DFT results

At the r²SCAN level, CdSeO<sub>3</sub> (space group Pnma) (at 600 K) shows a grain-interior phonon thermal conductivity parallel to a at 100 nm grain size of 1.4 W/(m K), an intragranular κ<sub>lat</sub> along the b axis (grain size 100 nm) of 1.9 W/(m K) and an intragrain lattice thermal conductivity along c for a grain size of 100 nm of 2.0 W/(m K).